Calculated properties

gallium(III) antimonide (GaSb) (F-43m), Be on Ga's site at the Sb core of the 30° Shockley partial, Burgers vector 1/6⟨112⟩, line along ⟨110⟩, glide plane (111), core structure: glide set, with its core atoms paired along the line, one defect per 17.3 Å of line | HSE06 on r2SCAN geometries (remark: the same calculation in r2SCAN missed its lab check in Si; includes the potential of a charged line, which depends on the cell; an electronic state is unsure) | dislocation binding energy for a Fermi level 0.1 eV above the valence band maximum, positive if attractive: 0.20 eV | dislocation binding energy for a Fermi level 0.65 eV above the valence band maximum, positive if attractive: 0.20 eV
single Zn-for-Ti substitution 2.8 Å deep in the Si/Ti-terminated C54-TiSi2(131) slab, unit cell with a < b < c | r2SCAN+rVV10 on rescaled rev-vdW-DF2 geometries (remark: the same calculation in rev-vdW-DF2 missed its lab check on pure metals) | substitution energy of Zn for Ti relative to bulk Zn and bulk Ti: 3.55 eV | segregation energy relative to the equivalent site 4.6 Å below the surface (negative if this site is favored): 0.24 eV